Calculated properties

PBEsol on r2SCAN geometries run on an extra Ge atom in amorphous Ru37Ta37N26, relaxed from the largest voids, mean over sites (remark: not checked against measurements; a learned potential made the glass) finished: incorporation energy with respect to bulk Ge = 0.66 eV
r2SCAN+rVV10 run on amorphous SiO2 of ordinary density, built by bond switching, one Cl2 molecule, at one cell's bottleneck, in a ring of 8 Si and 8 O atoms, centred 2.08 Å from the nearest atom of the undisturbed glass, closest contact Cl to O 2.68 Å (remark: not checked against measurements; the glass is a bond-switching model) finished: activation energy for permeation, from the gas phase to the top of the easiest path through the glass = 1.53 eV, diffusion activation energy ED (maximum along the most favourable pathway through the glass, measured from the most stable site) = 2.03 eV, permeation-barrier zero-point correction ΔE_ZPE = 0.04 eV
HSE06 hybrid DFT run on an O vacancy in amorphous Ga-Sn-Zn oxide (Ga:Sn:Zn = 1:2:4), mean over 4 sites with 1 Ga + 1 Sn + 2 Zn around the O site, Fermi level at the conduction band minimum, against ½O2 (remark: a learned potential made the glass; not checked against measurements) finished: formation energy of the defect in the +2 charge state = 3.06 eV
LAK on r2SCAN geometries run on amorphous phase of In-Ga-Zn-O with 3:2:1 cation stoichiometry, O atom (bonded to 2 In, 1 Ga and 1 Zn; to 2 In and 1 Ga without the defect; 3.84 Å from the defect) at interstitial H (charge +1; as a hydroxyl; nearest metals Zn at 2.4 Å, In at 2.5 Å, Zn at 2.5 Å, Ga at 2.6 Å and Zn at 2.7 Å) (remark: such values missed their lab check; a learned potential made the glass) finished: oxygen-17 quadrupolar coupling C_Q = -1.43 MHz
HSE06 hybrid DFT run on amorphous Ga₂O₃, O vacancy with one H 3.4 Å away (charge 0; as H on metal; the missing O was bonded to 3 Ga; the metals nearest to the vacant site are Ga at 2.2 Å, Ga at 2.4 Å, Ga at 2.6 Å, Ga at 3.1 Å and Ga at 3.3 Å) (remark: not checked against measurements; a learned potential made the glass) finished: energy above the average of the two neighbouring charge states (positive values indicate a form that is never stable) = 1.05 eV
r2SCAN meta-GGA run on Ge solute at the Ru(0001)∥bcc-Ta(110) CSL interface, most stable site, one solute atom per 0.76 nm², matched at 6:5 surface cells, rotated by 19.5°, Ta strained by 0.2% and -1.8% (remark: an idealized interface, with no sites tried inside the Ta) finished: nearest Ru neighbour distance from the Ge solute = 2.53 Å, nearest Ta neighbour distance from the Ge solute = 2.69 Å, Q_Bader(Ge solute) = -0.12 e, site volume of the Ge solute from Voronoi tessellation = 14.4 Å³
binary-encounter-Bethe (BEB) theory on G0W0 levels//ωB97X-D3(BJ) run on gaseous Mg(OH)(OtBu), name: (tert-butoxo)(hydroxo)magnesium (remark: not checked against measurements) finished: energy of the electron-impact ionisation cross-section maximum = 75 eV
HSE06 ΔSCF on r2SCAN geometries run on amorphous In-Ga-Zn oxide (In:Ga:Zn = 1:1:2), O atom (neighbours Ga at 1.77 Å (which has 4 O), Zn at 1.92 Å (3 O), Zn at 2.01 Å (3 O); 2.58 Å from the defect) at interstitial H (charge -1; as H on metal; nearest metals Zn at 1.7 Å, Zn at 1.8 Å, Zn at 2.8 Å, Zn at 3.0 Å and In at 3.0 Å) (remark: not checked against measurements; a learned potential made the glass; usually not the lowest form at this charge; without the cell's charged background, about 0.2 eV higher per unit of positive charge) finished: O 1s BE shift vs. mean O BE of the defect-free film = -0.98 eV